Calculated properties

| Formula | Symmetry | System | Functional | Remark | Result | experimental value |
|---|---|---|---|---|---|---|
| Ni₅PdGe₃ | Amm2, orthorhombic | - | HSE | doubtful: it relaxed to a cell whose proportions differ from the given one's by over 8% | volume per atom 12 Å3/atom | - |
| MgZr4N5 | Immm | +3% biaxial strain in the (001) plane | r²SCAN | - | D(E) averaged from about 0.2 eV below to about 0.2 eV above E_F 0.254 states/eV per atom; strain energy 32.65 meV per atom; half-trace of the in-plane stress tensor (compression negative) 14.18 GPa | - |
| ordered GaSe₀.₅S₀.₅ | Cm, monoclinic | -3% uniaxial strain along [100], other dimensions held | HSE06+D3 | - | nearest-neighbor distance averaged over all atoms 2.372 angstrom; minimum distance from S to its nearest neighbors 2.344 angstrom; distance from S to its farthest first-shell neighbor 2.362 angstrom | - |
| La₄SeS₃O₄ | Cm, monoclinic | at 6 GPa | PBEsol+D3 | - | effective mass of electrons 0.50 m0 | - |
| Ta5Pd | C2/m | - | r²SCAN | - | volume per atom 17 Å3/atom | - |
| VSe₅ | Cmcm, orthorhombic | no spin | rev-vdW-DF2 | - | volume per atom 23 Å3/atom | - |
| WTaSi₄C₆ | P3m1, trigonal | - | vdW-DF2 | doubtful: it includes the strain energy of another functional's geometry | E_f 0.0 eV per atom | - |
| Pt3Ag5 | R-3m | - | GGA-PBEsol | - | E_f 0.0 eV per atom | - |
| Sb₂InSn | P4/mmm, tetragonal | -2% biaxial strain in the (001) plane | optB88-vdW | - | volume per atom 29 Å3/atom | - |
| ordered Cd₀.₈Hg₀.₂Se₀.₄Te₀.₆ | R3m, rhombohedral | +3.6% uniaxial strain along [11-20] | HSE | - | volume per atom 33 Å3/atom | - |
| LiFeHfZrO₆ | R3, rhombohedral | - | r²SCAN | - | largest single-site spin moment (m_max) 4.062 μ_B | - |
| zircon-type yttrium orthovanadate | - | -1% biaxial strain in the (100) plane | LDA | - | calculated energy band gap 2.9 eV | unstrained YVO4 (I41/amd): band gap 3.8 eV |
| HfTaTeSSe2 | Pm | +2.4% biaxial strain in the (001) plane | vdW-DF-cx | - | D(E) averaged from about 0.4 eV below to about 0.4 eV above E_F 0.502 states/eV per atom | - |
| Al₃Mo₅ | Imm2, orthorhombic | - | EAM (force field) | doubtful: it relaxed to a cell whose proportions differ from the given one's by over 8% | lowest optical-branch frequency at the BZ center (negative for an imaginary mode) 83.22 cm^-1 | - |
| tetragonal cesium perrhenate | I4₁/amd, tetragonal | - | mBJ | - | effective mass of electrons 4.55 m0 | - |
| Pd₂Se₃ | R3̄m, rhombohedral | - | r2SCAN+rVV10 | - | mass per unit volume 7.610 g/cm3; nearest-neighbor distance averaged over all atoms 2.493 angstrom; lattice parameter a 3.753 angstrom; c 48.26 angstrom; ⟨d⟩ from the Se site to its 3 NNs 2.498 angstrom | - |